First-principles data

Pt incorporated on the Cu sublattice (site 2 of 3) in Y6PdCu5 (Cmmm, #65) (substitution level 1/15) was studied in BEEF-vdW, where its density of states within about 0.4 eV of the Fermi level equals 0.722 states/eV per atom.
Pb incorporated on the In sublattice in Mg2AuIn (P4/mmm, #123) (substitution level 1/8) was studied in r2SCAN meta-GGA, where its substitution energy equals 0.2 eV.
Within DFT (PBEsol), a (100)-oriented surface of Ti2MoAl3 (Cmmm, #65) (film thickness 6.1 Å) is found to have a density of states within about 0.2 eV of the Fermi level of 0.724 states/eV per atom.
Within WC, a neutral Cs-site vacancy (8-fold site) in Cs3OsO4 (I4/mmm, #139) (32-atom host supercell) is found to have a density of states within about 0.4 eV of the Fermi level of 0.522 states/eV per atom, a spin polarisation near the Fermi level of 42.76 %, a net spin moment of the cell of 2.913 μB and a largest spin moment on one atom of 0.406 μB.
Within r2SCAN meta-GGA, a neutral H interstitial defect in double perovskite La2CoPtO6 (40-atom host supercell) is found to have a net spin moment of the cell of 11 μB and a largest spin moment on one atom of 2.542 μB.
Within r2SCAN meta-GGA, BaPbFeNbO6 (F-43m, #216) (remark: doubtful) is found to have a hole mass (harmonic mean over directions) of 0.694 m_e.
A neutral Rh-site vacancy in Rh2PdSb (I4/mmm, #139) (32-atom host supercell) was studied in r2SCAN meta-GGA, where its density of states within about 0.4 eV of the Fermi level equals 0.813 states/eV per atom.
A (110)-oriented surface of Ta5W4Al (P4/mmm, #123) (film thickness 9.2 Å) was studied in r2SCAN+SOC (remark: doubtful), where its density of states within about 0.2 eV of the Fermi level equals 0.690 states/eV per atom.
A (110)-oriented surface of FeRhPdZn (F-43m, #216) (film thickness 4.2 Å) was studied in r2SCAN meta-GGA, where its surface energy equals 1.7 J/m².
Within DFT-LDA, a 2D sheet of ordered SnSe0.75S1.25 (remark: doubtful) is found to have an ionization energy of 6.4 eV.
ordered LaSe0.75S0.25 (Pm-3m, #221) was studied in PET-OMat-S (machine-learned potential), where its transverse speed of sound in a polycrystal equals 2.033 km/s and its elastic Debye temperature equals 224.3 K.
A neutral Zr-on-Te antisite in a sheet of ZrTe (36-atom cell) was studied in r2SCAN meta-GGA (remark: doubtful), where its work function equals 3.8 eV.
Within DFT (PBEsol), a (110)-oriented film of Cs2Rh2NiS4 (thickness: approx. 8 Å, indexing: ordered cell) is found to have a density of states within about 0.2 eV of the Fermi level of 0.840 states/eV per atom, a spin polarisation near the Fermi level of 11.26 % and a largest spin moment on one atom of 0.489 μB.
Ge5Sn2C (Cmm2, #35) was studied in DFT (PBEsol), where its density of states within about 0.4 eV of the Fermi level equals 0.189 states/eV per atom.
A sheet of HfTaSe2Te2 (C2/m) (2 layers) was studied in r2SCAN+D3(BJ)-ATM (remark: doubtful), where its density of states within about 0.2 eV of the Fermi level equals 0.477 states/eV per atom.
Li substituting for Al (6-fold site) in delta-Al3Ni2 (P-3m1) (1 in 18) was studied in DFT (PBEsol), where its density of states within about 0.4 eV of the Fermi level equals 0.325 states/eV per atom.
A (110)-oriented surface of LiScPdSn (F-43m, #216) (film thickness 4.6 Å) was studied in r2SCAN+D3(BJ), where its electron affinity equals 2.8 eV.
Within DFT (PBEsol), a (100)-oriented surface of Nb3MoCN2 (Immm, #71) (film thickness 8.7 Å) is found to have a surface energy of 1.9 J/m².
A (311)-oriented surface of alpha-Po (film thickness 11.9 Å) was studied in r2SCAN+SOC (remark: doubtful: it includes the strain energy of another functional's geometry), where its surface energy equals 0.2 J/m².
SrInAlGe2 (P3m1) was studied in r2SCAN meta-GGA, where its lattice constant a equals 4.372 Å, its lattice constant c equals 7.555 Å, its density equals 4.974 g/cm³, its mean distance to the nearest neighbour equals 2.760 Å and its shortest distance between two atoms equals 2.647 Å.
Within HSE06+D3, InGaSTe (R3m) is found to have a volume of 29 Å³ per atom.
La2PtSe (P6_3/mmc, #194) was studied in PET-OMAD-S (machine-learned potential), where its lowest optical phonon at the zone centre (negative if imaginary) equals 29.90 cm⁻¹.
CaC2 (P4_2/mnm, #136) was studied in HSE06 hybrid DFT, where its calculated band gap equals 3.3 eV.
Fe2Co3Ga (C2/m) was studied in DFT (PBEsol), where its volume equals 11 Å³ per atom.
A (010)-oriented surface of Zr3NbN3 (Cmcm, #63) (film thickness 9.0 Å) was studied in WC, where its density of states within about 0.2 eV of the Fermi level equals 0.557 states/eV per atom.
HoCuPb (P6_3mc, #186) was studied in r2SCAN meta-GGA, where its volume equals 22 Å³ per atom.
W5TaMo3 (Imm2, #44) was studied in OFR2 (remark: doubtful: it includes the strain energy of another functional's geometry), where its energy of mixing from W5Mo4 and W5Ta4 in the I4/mmm structure equals -36.53 meV/atom.
Within r2SCAN meta-GGA, a (100)-oriented surface of Zr3Nb2N5 (C2/m, #12) (film thickness 18.4 Å) is found to have a work function of 4.5 eV.
Within HSE06 hybrid DFT, Ag substituting for Zn in wurtzite ZnSe (P63mc) (1 in 18) (remark: doubtful: it includes the strain energy of another functional's geometry) is found to have a substitution energy of 2.5 eV.
Within r2SCAN+D3(BJ), a (11-20)-oriented surface of SrHOBr (P6_3mc, #186) (film thickness 6.2 Å) is found to have an ionization energy of 6.1 eV.
Within r2SCAN meta-GGA, a neutral Zn-site vacancy in Cu9ZnGa2 (P4/mmm, #123) (48-site supercell, all Δμ = 0 relative to the elemental phases) is found to have a formation energy of 1.4 eV.
Within HSE06 hybrid DFT, a (11-20)-oriented surface of V6Mo (R-3, #148) (film thickness 5.6 Å) is found to have a density of states within about 0.2 eV of the Fermi level of 0.860 states/eV per atom.